Compound	Case	Method	e²qQ/h of ³⁹K [MHz]	Voronoi spin population of the atom [electrons]
GaN (gallium nitride)	substitutional K on the Ga site, charge -1, spin 1/2, about Cs symmetry, nucleus: K with 5 N at 2.33 to 3.12 Å, part of the defect, 2.33 Å from the atom with the most spin	PBEsol on HSE06 geometries	4.76	0.044